## Ta5AuS (F-43m), P substituting for S, 1 in 4
GGA-PBE results
lattice parameter a: 12.62 Å
doped-site bond distance d$_{avg}$, averaged over the 6 nearest neighbours: 2.490 Å
change in average atomic volume: 0.235 %